DFT results

Crystal	Space group	Method	Formation energy [eV/atom]
RuRhAu2	I-4m2	PBEsol	0.32